First-principles data

## Al2O3(0001) (α phase, clean surface), surface Al atom (bonded to 3 O, and to Cl of the adsorbate; 0.4 Å above the adsorbate-free surface's top heavy atom; one of 3 alike) beside intact adsorbed GaCl3, coverage 0.73 × 10¹⁴ cm⁻²
r²SCAN+rVV10 results
min. Al-O bond distance: 1.70 Å
maximum Al–O bond length: 1.80 Å
length of the Al-Cl bond to the adsorbed species: 2.27 Å

## hydroxylated wurtzite ZnO(0001), with 5.6 bridging OH per nm², ordered monolayer of the aminosilane C14H16F17NSi (O-H* + R-SiMe2(NMe2) → O-SiMe2R* + HNMe2, R = 1H,1H,2H,2H-perfluorodecyl)
rev-vdW-DF2 results
remark: not checked against measurements; the polar slab has an unscreened field; a small difference, which magnifies errors
incremental reaction energy per added molecule (2.22 → 2.77 nm⁻², negative if exothermic): -1.8 eV

## Nb-doped KTaO3 perovskite (2 Nb replacing Ta per 8 f.u.), one quasi-random cell, stress-free, space group Cm, pseudocubic axes a ≤ b ≤ c, single domain at 0 K and fixed strain
r²SCAN+rVV10 with PBEsol's Born charges and ε∞ results
remark: this method missed its lab check; functionals disagree on how polar it is; seems to include a switch that may be irreversible; the cell is polar, so this may be a frozen ferroelectric's response; the soft mode is very sensitive to the pseudopotentials
effective k value along b over ±1 MV/cm: 184
field-induced polarization at 1 MV/cm along the b axis, for the stiffer field polarity: 9.61 μC/cm²
stored energy density ∫E dP from 0 to 1 MV/cm along b, on the stiffer side of the P–E curve: 3.80 J/cm³
change in polarization on applying 1 MV/cm along the softer of the ±b directions: 22.82 μC/cm²
energy stored per unit volume in a 1 MV/cm field along the softer of the ±b directions: 3.71 J/cm³

## dissociation of adsorbed C2 into 2 C adatoms on Si/Ti-terminated Ti5Si3(0001)
rev-vdW-DF2 results
remark: this method missed its lab check; the program warned about an electronic state; an adsorbed atom has sunk below the surface
intrinsic activation energy of the surface step, from the adsorbed reactant: 0.37 eV

## HfO2 (space group Pca21), Al on Hf's site, net spin 1 μB at charge 0 and 0 μB at charge -1
hybrid DFT (HSE06) results
remark: the same atoms are lower as another defect; from an extrapolated curve; such barriers missed their lab check, and real ones can be far lower
Marcus electron-capture barrier, q = 0: 2.45 eV
classical hole-capture energy barrier from the crossing of the configuration-coordinate curves, initial charge -1: 0.01 eV
Marcus barrier for hole capture in charge state -1: 0.02 eV

## zinc-blende CdTe (space group F-43m), Cr on Cd's site, net spin 3 μB at charge +1 and 4 μB at charge 0
hybrid DFT (HSE06) results
(+1/0) CTL above the VBM: 0.04 eV
(+1/0) CTL below the CBM: 1.47 eV

## cubic boron nitride (space group F-43m), Si atom occupying a B lattice site neighboring a missing B atom (Si_B–V_B), charge -1, spin 1/2, about Cs symmetry, nucleus: N with 3 B at 1.47 to 1.48 Å, 2.8 Å from the atom with the most spin, mean of 2 alike
r²SCAN on HSE06 geometries results
¹⁴N nuclear quadrupole coupling constant: -2.94 MHz
Voronoi spin population of the atom: 0.051 electrons

## reaction Ti(CH3)2Cp2* + H* → Ti(CH3)Cp2* + CH4* on Si-terminated TiSi(210) (axes b < c < a)
RPBE//rev-vdW-DF2 results
activation energy relative to the separately adsorbed reactants: 0.77 eV

## perovskite-phase SrHfO3 with 1 zinc substituted for hafnium and 1 oxygen vacancy for every 8 formula units, energetically preferred among sampled configurations, mechanically free, P1 structure
r²SCAN+rVV10 results
remark: not checked against measurements
effective coordination number (ECN) of hafnium: 5.8
max. Hf displacement from ideal site: 0.17 Å
⟨Zn–X⟩ bond length: 2.047 Å
minimum first-shell bond length R_min of Zn: 2.003 Å
effective coordination number (ECN) of zinc: 5
max. Zn displacement from ideal site: 0.08 Å

## wurtzite AlN (space group P63mc), vacancy of Al next to a vacancy of N, net spin 1 μB at charge +1 and 0 μB at charge 0, in a metastable form at charge 0
DD-r²SCAN results
remark: such values missed their lab check
0 K emission peak width (FWHM) for capture of a CBM electron by the +1 charge state: 0.59 eV
photoluminescence linewidth at 0 K for recombination of a valence-band hole with the defect in charge state 0: 0.54 eV

## monoclinic gallium(III) oxide, In atom occupying a Ga lattice site neighboring a Mg atom occupying a Ga lattice site (In_Ga–Mg_Ga), charge +1, spin 1, on the Ga site with 6 O at a mean 2.00 Å and the Ga site with 6 O at a mean 2.00 Å, about C1 symmetry, nucleus: Mg with 6 O at 1.96 to 2.15 Å, part of the defect, 2.15 Å from the atom with the most spin
r²SCAN on HSE06 geometries results
e²qQ/h for ²⁵Mg: -9.01 MHz
Voronoi spin population of the atom: -0.009 electrons

## cubic BAs (space group F-43m), B-site Cu, spin-polarized, total moment 1 μB at charge state -1 and 0 μB at charge state -2
DFT (r2SCAN) results
remark: such energies were too low in their lab check
vertical emission energy for recombination of a conduction band electron with the defect in charge state -1: 0.49 eV
vertical defect-to-conduction-band transition energy, initial charge -2: 0.64 eV
vertical PL energy, valence band hole captured by the defect at q = -2: 0.74 eV
vertical photoionisation energy for hole release from charge state -1: 0.89 eV

## tetragonal niobium trialuminide (space group I4/mmm), Sb atom occupying a Nb lattice site (Sb_Nb)
DFT (r2SCAN) results
remark: not checked against measurements
dissolution energy of Sb with elemental bulk Sb and Nb as reference states: 5.61 eV

## intermediate of the gas-phase ligand exchange Ta((CH3)3CN)(N(CH3)2)3 + Al(CH3)2Cl → Ta((CH3)3CN)(N(CH3)2)2Cl + Al(N(CH3)2)(CH3)2, total spin 0, having both the existing and the new bonds
ωB97X-D3(BJ) results
length of the Ta–N bond that is cleaved in the reaction: 2.19 Å
MBO of the Ta–N bond that breaks in the reaction: 0.59
length of the Al–Cl bond that is cleaved in the reaction: 2.26 Å
MBO of the Al–Cl bond that breaks in the reaction: 0.70
d(Ta–Cl) for the bond formed by the reaction: 2.65 Å
Mayer bond index of the Ta-Cl bond that the reaction creates: 0.41

## hydroxylated α-cristobalite SiO2(101) (single silanols, 4.9 OH/nm²), band of the rock of CH3 bonded to N (mixed with the antisymmetric N-C stretch of CH3 bonded to N; the 3rd highest in wavenumber of 3 such; one mode per cell) at the reacting site after the step Zn-O-H* + Hf(NMe2)4 → Zn-O-Hf(NMe2)3* + HNMe2 (earlier: ZnMe2 binds at O-H and loses Me as CH4, then H2O replaces the grafted group's Me with OH, releasing CH4), 1.6 nm² supercell
DFT-PBEsol results
remark: such values missed their lab check in r2SCAN+rVV10; the product may have lower forms
harm. freq.: 1031 1/cm

## amorphous gallium-zinc oxide (2:1 Ga:Zn), O atom (neighbours Ga at 1.85 Å (which has 4 O), Ga at 1.86 Å (4 O), Ga at 1.98 Å (4 O)), pristine structure from quench run 7
LAK ΔSCF on r²SCAN geometries results
remark: not checked against measurements; a learned potential made the glass
ΔEB(O 1s) with respect to the pristine-film O average: 0.62 eV